DFT results

formula, space group, system, functional, remark, result
a single Pt adatom on monolayer WS2 under 3% of biaxial tension, -, -, transition-state theory on HSE06//r²SCAN+rVV10 with r²SCAN+rVV10's prefactor, the same calculation in r2SCAN+rVV10 missed its lab check on barriers, rate per path of hopping in the easiest direction (25 °C) 250 s⁻¹; rate per path of hopping in the easiest direction (100 °C) 30000 s⁻¹; rate per path of hopping in the easiest direction (250 °C) 6.9e+06 s⁻¹; rate per path of hopping in the easiest direction (400 °C) 1.4e+08 s⁻¹
"aqueous oxidation of the Si-H bond of Si-H at a corner of a ten-atom cage cut from silicon and capped with H, as on a (111) face (a cluster model of silicon) by H2O2 with F⁻", -, "extra explicit H2O: 3, etchant: 1 M and preassociated, oxidation: multistep", ωB97M-V/SMD//B3LYP-D4, this method missed its lab check, "Gibbs energy of the reactant complex relative to the separated reactants (25 °C) 23.1 kJ/mol; Gibbs energy of the first transition state relative to the separated reactants (Si-O forms and 2 H transfers, 25 °C) 84.6 kJ/mol; Gibbs energy of the intermediate relative to the separated reactants (adduct, 25 °C) 71.0 kJ/mol; Gibbs energy of the second transition state relative to the separated reactants (H-O forms, Si-H breaks, O-O breaks and H transfer, 25 °C) 132.1 kJ/mol; Gibbs energy of the product complex relative to the separated reactants (25 °C) -386.1 kJ/mol"
Cl-terminated Si(100)-(2×1) (one Cl per dimer atom), -, "recoil ejection of Si from the surface, outward normal recoil of Si (4 Si-Si surface bonds, depth 3.15 Å below the top atom), cell area 1.18 nm², 0 K", r²SCAN, -, mean length of its Si-Si bonds to the surface (before the kick) 2.36 Å
elementary step CHCHCHCHCH* + O* → CHCHCCHCH* + OH* on Ir(100), -, -, RPBE//rev-vdW-DF2, "a lower path, on which other bonds change too, may exist", activation barrier from the separately adsorbed reactants 1.56 eV
wurtzite GaN, P63mc, "As on N's site next to Ca on Ga's site, charge 0, spin 1/2, about C3v symmetry, nucleus: Ga with 4 N at 1.92 to 2.02 Å, 5.06 Å from the atom with the most spin, mean of 3 alike", r²SCAN on HSE06 geometries, the isotropic part lacks core polarization; in a test radical the isotropic part was over 25% off the all-electron value, isotropic ⁶⁹Ga hyperfine coupling a -5.62 MHz; axial ⁶⁹Ga hyperfine coupling b (A∥ = a + 2b) 1.28 MHz
"initially bare hexagonal La2O3(0001), after replacing 1.7 O per nm² by 2 Br each", -, 1.20 nm² cell, r²SCAN+rVV10, -, mean Bader charge (added Br bonded to 3 La) -0.73 e; mean Br-La bond length (added Br bonded to 3 La) 3.129 Å
LaF3(0001) slab, -, "ligand transfer F* + TaCl5 → Cl* + TaFCl4, which hands Cl to a top La atom (originally bonded to 9 F), 1.33 nm² supercell", transition-state theory on rev-vdW-DF2//r²SCAN+rVV10, r2SCAN+rVV10 missed its lab check on barriers; a higher saddle may lie on the way; a lower path may exist; other bonds change too; the products lie above the transition state; the saddle may be that of another motion, "log10 of the rate constant of crossing the barrier in s⁻¹ (from the adsorbed state, 150 °C) 5.5; log10 of the rate constant of crossing the barrier in s⁻¹ (from the adsorbed state, 250 °C) 6.9; log10 of the rate constant of crossing the barrier in s⁻¹ (from the adsorbed state, 350 °C) 7.8"
AlH(CH3)2* → Al(CH3)2* + H* on Al/Ir-terminated IrAl(110) with 7.8 preadsorbed CH3 per nm², -, supercell area of 1.02 nm², r²SCAN+rVV10//rev-vdW-DF2, "the same calculation in rev-vdW-DF2 missed its lab check on clean surfaces' barriers; the surface itself rearranges; the layer rearranges into a higher form than its reference, and a lower one may exist; any barrier to entering the layer is left out", energy of the transition state relative to the gas-phase reactant -0.21 eV